Computed values

Task: estimate the PBE result for tetragonal Mg<sub>4</sub>AlNbO<sub>8</sub> [I-4, tetragonal].
Answer: lattice parameter along the a axis 7.210 Å and lattice constant c 6.943 Å